First-principles data

With r²SCAN, we obtain for one impact of a neutral 50 eV Ar atom on clean Si(100)-p(2×2) asymmetric-dimer surface after addition of 13.5 F/nm² (normal incidence, aimed 0.1 Å from the highest Si atom, on a line passing 1.30 Å from an F 0.8 Å above the top and 1.50 Å from an F 0.6 Å above the top, slab at 0 K) (remark: not checked against measurements; the slab is thin for this impact; one trajectory, not a mean) a lasting energy change (of the relaxed slab and whatever left it, at rest, over the untouched slab and the free projectile) of 7.22 eV.